Computed values

Task: estimate the optB88-vdW result for Al5P4As (Imm2) (remark: doubtful: it includes the strain energy of another functional's geometry).
Answer: ΔH_f -0.71 eV atom⁻¹

Task: estimate the DFT (PBEsol) result for Al2BaPt (R3m, #160).
Answer: ΔH_f -0.69 eV atom⁻¹

Task: estimate the DFT (PBEsol) result for HgAsAlSeTe3 (P1).
Answer: ΔH_f -0.15 eV atom⁻¹

Task: estimate the DFT-LDA result for Al2C4Ti3W3 (P3m1, #156) (remark: doubtful: it includes the strain energy of another functional's geometry).
Answer: ΔH_f -0.59 eV atom⁻¹

Task: estimate the TPSS result for AlLi5O4 (P2/m, #10).
Answer: ΔH_f -2.17 eV atom⁻¹

Q: What does TPSS give for Pd6SnPb (Fm-3m) (remark: doubtful: it includes the strain energy of another functional's geometry)?
A: The ΔH_f is -0.41 eV atom⁻¹.

Task: estimate the PET-OMat-S (machine-learned potential) result for BeHg3S2Te2 (R3m).
Answer: ΔH_f -0.20 eV atom⁻¹

Task: estimate the SevenNet-l3i5 (machine-learned potential) result for BaO8SrY4 (F-43m, #216).
Answer: ΔH_f -3.28 eV atom⁻¹

Q: What does DFT (PBEsol) give for CaGePd2Si (I4mm, #107)?
A: The ΔH_f is -0.80 eV atom⁻¹.

Task: estimate the DFT-LDA result for RhPt4Au4 (I4/mmm) (remark: doubtful: it includes the strain energy of another functional's geometry).
Answer: ΔH_f 0.10 eV atom⁻¹

Q: What does SevenNet-l3i5 (machine-learned potential) give for RuCu (Pmma)?
A: The ΔH_f is 0.35 eV atom⁻¹.

Q: What does MACE-MPA-0 (machine-learned potential) give for Cd3S2Te2Zn (Pmm2, #25)?
A: The ΔH_f is -0.55 eV atom⁻¹.

Q: What does DFT (PBEsol) give for Al2As6GaIn3 (P3m1, #156)?
A: The ΔH_f is -0.26 eV atom⁻¹.

Task: estimate the HSE06 hybrid DFT result for Rh3W (P63/mmc, #194).
Answer: ΔH_f -0.35 eV atom⁻¹

Task: estimate the r2SCAN meta-GGA result for SrEuIr4Ge4 (Cmmm).
Answer: ΔH_f -0.75 eV atom⁻¹

Task: estimate the r2SCAN meta-GGA result for BaMgCuAs2 (I-4m2).
Answer: ΔH_f -0.82 eV atom⁻¹

Q: What does DFT (PBEsol) give for CoInMnNi (F-43m, #216)?
A: The ΔH_f is -0.01 eV atom⁻¹.

Q: What does HSE06 hybrid DFT give for Mo3Se6TaTe2 (P2/m, #10) (remark: doubtful: it includes the strain energy of another functional's geometry)?
A: The ΔH_f is -0.43 eV atom⁻¹.

Task: estimate the OFR2 result for Pb2CaBiBr2Cl (P4/mmm).
Answer: ΔH_f -1.03 eV atom⁻¹

Q: What does r2SCAN meta-GGA give for Au3Ge (Pm-3m)?
A: The ΔH_f is 0.16 eV atom⁻¹.

Task: estimate the r2SCAN+SOC result for AgGaHf4N2 (P-6m2, #187).
Answer: ΔH_f -1.07 eV atom⁻¹

Q: What does r2SCAN+SOC give for Ta3Te (Pm-3n)?
A: The ΔH_f is 0.05 eV atom⁻¹.

Q: What does MACE-MPA-0 (machine-learned potential) give for Fe3Ni2 (Immm, #71)?
A: The ΔH_f is 0.01 eV atom⁻¹.

Q: What does optB88-vdW give for Ag2BaGe3 (P6/mmm, #191)?
A: The ΔH_f is -0.19 eV atom⁻¹.